Simulation summary

tetragonal Cs2TlVSe4 (No. 121) by PBEsol -> c11 37.03 GPa, c12 5.79 GPa, c13 4.23 GPa, c33 55.11 GPa, c44 0.61 GPa
rhombohedral Au6TeO6 (No. 148) by MACE-MPA-0 (machine-learned potential) -> c11 81.34 GPa, c12 32.74 GPa, c13 43.50 GPa, c33 69.61 GPa, c44 10.50 GPa